compound; symmetry; functional; calculated Kane energy at the minimum direct band gap [eV]
Cs2VOCl5; I4mm; DFT-r2SCAN; 0.00